First-principles data

Calculations on an O atom (bonded to 3 Ga; 3.49 Å from the defect) at interstitial H (charge -1; as H on metal; nearest metals Ga at 1.5 Å, Ga at 2.6 Å, Ga at 3.4 Å, Ga at 3.4 Å and Ga at 3.5 Å) in amorphous Ga2O3 with HSE06 on r2SCAN geometries (remark: such values missed their lab check; a learned potential made the glass; usually not the lowest form at this charge) yield a ¹⁷O C_Q of 5.67 MHz.

Calculations on (Bi, Li) co-doped SrZrO3 perovskite (1 Bi and 1 Li on Sr sites per 8 f.u.) (0 K clamped monodomain response, lowest-energy atomic arrangement found, zero-stress geometry in Pm, axes a_pc ≤ b_pc ≤ c_pc) with r2SCAN+rVV10 with PBEsol's Born charges and ε∞ (remark: this method missed its lab check; another form of the cell is lower in this method; the cell is polar, so this may be a frozen ferroelectric's response) yield a ⟨ε_s⟩ of 39.0, a static ε_r (E ∥ a) of 34.4, a static κ along the b axis of 37.6 and a total (ionic + electronic) dielectric constant in the c direction of 45.0.

Calculations on a single cobalt adatom on silver (111) subjected to 1.5% in-plane biaxial compression with RPBE (remark: the same calculation in r2SCAN+rVV10 missed its lab check on metal adatoms) yield an E_ads (vs. isolated atom, negative = bound) of -1.813 eV.

With r2SCAN ΔSCF on HSE06 geometries, we obtain for an added Se atom (bonded to 3 Si at 2.41 to 2.50 Å; 3.7 Å into the amorphous Si3N4 from the interface) at an N dangling bond (backed by two Si) with Se in place of the N (charge -2; 3.7 Å into the amorphous Si3N4 from the interface) in a stack of SiO2 on Si3N4 (remark: atoms' shifts narrowly missed their lab check; one small model of the interface; atoms move off their sites) an E_B(Se 3d, solid, from a-Si3N4 VBM) − E_B(Se 3d, H2Se gas, from E_vac) of -11.03 eV.

With r2SCAN meta-GGA, we obtain for Ca at the Σ7 (321)[-111] symmetric tilt grain boundary in bcc Mo (substituting for Mo 0.8 Å from the boundary plane, one solute atom per 0.93 nm²) (remark: this method missed its lab check) an energy of the segregated solute minus that of the solute on a substitutional site in bulk Mo of -0.76 eV.

With r2SCAN+rVV10 on rescaled r2SCAN geometries, we obtain for B trapped at a vacancy of C in Ta2C [P-3m1] (B next to 6 Ta, including the vacancy's formation, B taken from B2H6 with release of H2, removed C referred to the pure element) (remark: not checked against measurements) a dissolution energy neglecting zero-point vibrations of 0.64 eV and a solution energy with zero-point vibrational energy (ZPVE) evaluated at the r2SCAN level of 0.33 eV.

Calculations on W_4 cluster on 1L-WS2 (lowest-lying isomer found, unreacted with the support) with HSE06+D3(BJ)//r2SCAN+rVV10 (remark: the same calculation in r2SCAN+rVV10 missed its lab check; the intact adatom is only metastable; rests on an intact structure that is metastable against reacting with the surface) yield an energy gain per atom on clustering of isolated adatoms (positive if clustering is favorable) of 2.79 eV.

Calculations on the band of the C-C stretch of CH bonded to two C and Ru (mixed with the bend of CH bonded to two C and Ru; the higher in wavenumber of 2 such; 2 modes per cell) at the reacting site before the step O-Ru(C5H5)* + H2O → O-Ru(OH)* + CpH (earlier: RuCp2 binds at O-H and loses Cp as CpH) on α-cristobalite SiO2(101) with 4.9 single silanols per nm² (1.6 nm² cell) with rev-vdW-DF2 (remark: such values missed their lab check in r2SCAN+rVV10) yield an intensity-weighted centroid of the harmonic frequencies of 1341 1/cm.

With PBE0-D3(BJ)//ωB97X-D3(BJ), we obtain for an intermediate of the gas-phase oxidative addition Rh(hfac)(CO) + HCl → RhH(hfac)Cl(CO) (singlet, with both the old and the new bonds; hfac: hexafluoroacetylacetonate) (remark: not checked against measurements) a ΔH(298 K) relative to separated reactants of -76.8 kJ/mol.

Calculations on a C atom (in C9H21O3Ti; bonded to H, O and 2 C; C-O 1.41 Å, C-C 1.52 Å) of the adsorbed product of the step Ti(OiPr)4 → Ti(OiPr)3* + OiPr* on clean anatase TiO2(101) surface (coverage = 0.86/nm2) with HSE06 ΔSCF on r2SCAN+rVV10 geometries (remark: not checked against measurements; the product may have lower forms) yield a core-level C 1s binding-energy shift (relative to C bonded to H, O and 2 C in gaseous Ti(OiPr)4) of 0.80 eV.

With r2SCAN on HSE06 geometries, we obtain for the Al_B–B_N center in h-boron nitride [#194] (at the measured lattice, charge +1, spin 1/2, about Cs symmetry, nucleus: N with 3 B at 1.45 Å, 3.13 Å from the atom with the most spin) (remark: in a test radical the isotropic part was over 25% off the all-electron value) an isotropic hyperfine parameter A_iso of ¹⁴N of 2.99 MHz and a nitrogen-14 anisotropic hyperfine parameter (A∥ − a)/2 of 0.93 MHz.

With DD-PBE0 on HSE06 geometries, we obtain for the N_O–N_O center in baddeleyite (zirconium dioxide) (charge +1, spin 1/2, on the O site with 3 Zr at a mean 2.09 Å and the O site with 3 Zr at a mean 2.09 Å, about C1 symmetry, nucleus: Zr with 6 O at 2.09 to 2.27 Å and 1 N at 2.22 Å, 3.03 Å from the atom with the most spin) (remark: the isotropic part lacks core polarization) an anisotropic component (A∥ − A_iso)/2 of the ⁹¹Zr hyperfine tensor of -6.35 MHz.

With r2SCAN+rVV10, we obtain for the band of the skeletal bend at B bonded to two F and Ru (mixed with the Ru-F stretch of F bonded to B and Ru; the higher in wavenumber of 2 such; one mode per cell) at the reacting site before the step F* + BF2* → BF3 (earlier: BF3 dissociates at its bond to F) on clean Ru(0001) surface (supercell cross-section 1.0 nm²) a contribution of the assigned motion to the band of 43 %.

Calculations on the reaction TiCpCl3* + SiI3* → TiCpCl2* + SiClI3* on Si/Ti-terminated Ti5Si3(0001) with r2SCAN+rVV10//rev-vdW-DF2 (remark: the same calculation in rev-vdW-DF2 missed its lab check; run without spin, with rev-vdW-DF2's change with spin added; the program warned about an electronic state; the path may rise further; a much lower path may exist; only an estimate, as no saddle converged; further bonds break past the saddle) yield an activation barrier with respect to the separately adsorbed reactants of 2.13 eV.

Calculations on interstitial H in amorphous In2O3 (in cells of 150 atoms) (150-atom sample no. 3) with HSE06 hybrid DFT (remark: a learned potential made the glass; the activation energy is too high, to judge by measurements on In-Ga-Zn oxides) yield a percolation threshold energy for long-range hopping above the most stable site, charge state +1 of 1.27 eV.

Calculations on the reaction GaCl3(g) → GaCl2* + Cl* (dissociative adsorption; GaCl2 goes to the Sb atom and Cl to the Al atom) at two bonded surface atoms (bare Al and bare Sb) on clean AlSb (110) (periodic surface cell, 1.61 nm²) with r2SCAN+rVV10 (remark: not checked against measurements) yield an adsorption energy prior to reaction, negative for binding of -2.52 eV.

Calculations on the gas-phase protolysis TiCpCl3 + HCOOH → Ti(HCOO)Cl3 + CpH with transition-state theory with Eckart tunneling on PBE0-D3(BJ)//ωB97X-D3(BJ) (remark: the same calculation in ωB97M-V missed its lab check on rates) yield a log10(k_∞/cm³ molecule⁻¹ s⁻¹) at 100 °C of -31.6, a log10(k_∞/cm³ molecule⁻¹ s⁻¹) at 200 °C of -28.3, a log10(k_∞/cm³ molecule⁻¹ s⁻¹) at 300 °C of -26.1 and a log10(k_∞/cm³ molecule⁻¹ s⁻¹) at 400 °C of -24.5.

With HSE06 hybrid DFT, we obtain for V_Ga near the interface of Al2O3 with the As-terminated (001) face of In0.5Ga0.5As (2.4 Å into the In0.5Ga0.5As from interface 1, the upper As-terminated (001) face of In0.5Ga0.5As against Al2O3, site bonded to 4 As) (remark: one site in one model; includes a wider rearrangement of the stack; the carrier is trapped on other atoms nearby; not converged with the cell's size; a lower state of another sort isn't counted; this method missed its lab check) an effective U for charge state -1 of 1.61 eV.

Calculations on V_O near the interface of SiO2 on Si0.75Ge0.25(110), Si0.75Ge0.25 lattice-matched in plane to Si (interface 1, depth 2.4 Å into a-SiO2, 2 silicon neighbors) with TASK (remark: one site in one model; shallow levels aren't counted) yield a stable charge state q for E_F anywhere in the Si0.75Ge0.25 band gap of 0.00 e.

Calculations on one impact of a neutral 35 eV Ar atom on F-modified Si(100) (13.5 F nm⁻² added to the bare p(2×2) buckled-dimer reconstruction) (θ = 0°, impact point 0.1 Å from the uppermost Si atom, impact parameters 1.30 Å and 1.50 Å to two F atoms at +0.8 Å and +0.6 Å relative to the top, T_s = 0 K) with RPBE on r2SCAN geometries (remark: not checked against measurements; one trajectory, not a mean) yield an energy of the relaxed post-impact slab and all outgoing species at rest, relative to the initial slab plus the isolated projectile of 2.43 eV.

With HSE06 on r2SCAN+rVV10 geometries, we obtain for wurtzite AlN with Ca on 8.33% of the cation sites and Zr on 8.33% of the cation sites ((0001) film at -1% biaxial strain, one quasi-random Al40Ca4Zr4N48 cell, lowest unconstrained path found for polarization reversal in 48 formula units) (remark: not checked against measurements) a polarisation switching barrier of 70.5 meV per formula unit.

With HSE06 hybrid DFT, we obtain for Zr_Al in w-aluminum nitride (0 charge state, S = 1/2, symmetry close to Cs) a net unpaired spin on all aluminum atoms combined of 0.17 electrons, a net unpaired spin on all nitrogen atoms combined of 0.22 electrons and a net unpaired spin on all zirconium atoms combined of 0.61 electrons.

With PBE0-D3(BJ)/SMD//B3LYP-D4, we obtain for the B(NH2)2–NHB(NH2)2 cluster model of boron nitride with its B–N bond cleaved by HF in aqueous solution (3 additional explicit H₂O, etchant at 1 mol L⁻¹, associative reaction path) (remark: this method missed its lab check) a ΔG_PC relative to isolated reactants (T = 25 °C) of -48.5 kJ/mol.

With HISS, we obtain for O-deficient site (V_O) with added N close to the a-Al2O3/a-InGaZnO4 interface (depth in a-InGaZnO4 = 2.4 Å, relative to interface 1) (remark: one site in one model; the glass itself may hold the carrier; includes a wider rearrangement of the stack; the same calculation in HSE06 missed its lab check) a trap energy E_T − E_V for the +5/-1 transition, with respect to the a-InGaZnO4 valence band of 2.71 eV.

Calculations on H3O⁺-assisted hydrolysis of the Zr–N bond of ZrF3-NHZr(OH)3 (a model cluster for the oxidized zirconium nitride surface) in water (explicit solvation by 3 extra waters, 1 molar etchant, hydrolytic mechanism) with PBE0-D3(BJ)/SMD//B3LYP-D4 (remark: this method missed its lab check; the metal has fewer neighbors than in many solids, so may react far more easily than its film; the metal may hold too few waters; ωB97M-V's barriers on metals are below measured ones; forms with a further bridge, which can be much lower, were left out) yield a Gibbs free energy barrier at 25 °C (largest rise from the reactants or any preceding minimum) of 60.2 kJ/mol.

Calculations on an O atom (neighbours Ga at 1.88 Å (which has 4 O), Ga at 1.94 Å (4 O), Zn at 2.11 Å (4 O), Zn at 2.12 Å (4 O)) in amorphous Ga-Zn-O with Ga:Zn = 1:1 (pristine structure from quench run 4, 1 eV line broadening, absolute energy scale set by the measured peak of ZnO) with r2SCAN with a full core hole (remark: such values missed their lab check; a learned potential made the glass) yield an oxygen K-edge photoabsorption onset (defined by σ reaching 0.25 Mb) of 532.95 eV, a center of gravity of the O K-edge absorption from 528 to 548 eV of 538.52 eV, a position of the 1st of 2 absorption peaks at the O K edge of 534.3 eV and an energy of the 2nd of 2 peaks in the O K-edge XANES of 540.8 eV.

With DD-r2SCAN, we obtain for the C_N–Va_N center in β-silicon nitride (first N site 3-coordinate by Si, mean 1.73 Å, second N site 3-coordinate by Si, mean 1.74 Å, spin-only moments 0 μB (charge +2) and 1 μB (charge +1), charge +1 in a higher-lying local minimum) (remark: one charge is never the lowest (negative U); such barriers missed their lab check, and real ones can be far lower) a Marcus barrier for electron capture in charge state +2 of 1.22 eV, a hole capture barrier E_b (classical, CCD, initial charge state q = +1) of 0.02 eV and a non-radiative hole-capture barrier by Marcus theory, starting from charge state +1 of 0.00 eV.

Calculations on the third transition state in the aqueous cleavage of the W-O bond of WO2(OH)-OWO2OH (a cluster model of WO3) by oxalic acid (3 further explicit waters, etchant at 1 mol/L, a path on which the metal first binds the new group; at this point: W-O breaks) with ωB97M-V/SMD//B3LYP-D4 yield a W-O Wiberg bond order (bond to the leaving group) of 0.04, a q_IAO(central W) of 2.09 e and an IAO-derived partial atomic charge on the O being displaced of -0.68 e.

With r2SCAN+rVV10, we obtain for a parallel bilayer of WSi2N4 with its upper layer shifted 5/12 of the cell's long diagonal from AbBcBbA AbBcBbA stacking (under a vertical pressure of 2 GPa, sites lettered from the bottom, anions in capitals, AbBcBbA BcCaCcB is at 1/3) (remark: not checked against measurements) an energy (enthalpy) relative to AbBcBbA BcCaCcB stacking of 10.83 meV per unit cell, an interlayer gap Δz between the interfacial atomic planes of 2.882 Å and an electrostatic potential jump from the vacuum below to the vacuum above of 129.6 mV.

With HSE06 ΔSCF on r2SCAN+rVV10 geometries, we obtain for a Si atom (in SiH2; bonded to 2 H, and to 2 O of the surface) of the adsorbed product of the step O-H* + O-SiH3* → (O)2SiH2* + H2 (earlier: SiH3(NiPr2) binds at O-H and loses NiPr2 as HNiPr2) on surface-hydroxylated (0001) α-Al2O3 (areal density of bridging OH = 15.3 nm⁻²) (coverage = 0.73/nm2) (remark: not checked against measurements; the product may have lower forms) a chemical shift of the silicon 2p3/2 binding energy relative to silicon bound to 3 H and N in SiH3(NiPr2) vapour of -0.92 eV.

Calculations on the F_O–Nb_Hf center in monoclinic hafnia [#14] (lowest-energy configuration for each charge state) with r2SCAN meta-GGA (remark: not checked against measurements) yield a transition level ε(0/1+) measured from the VBM of 3.35 eV, a pressure coefficient of ε(+1/0) − E_V of 25 meV/GPa and a pressure coefficient of the (+1/0) transition level relative to the conduction band, as depth below the CBM of -19 meV/GPa.

Calculations on Co on Y's site in cubic Y2O3 [Ia-3] (on the Y site with 6 O neighbours at a mean 2.28 Å, net spin 6 μB at charge +2 and 5 μB at charge +1, in a metastable form at charge +1) with HSE06 hybrid DFT (remark: the same atoms are lower as another defect; the spin is unsure; a lower electronic state was found; such energies were too low in their lab check) yield an E_em for electron capture at q = +2 (vertical, if radiative) of 3.79 eV.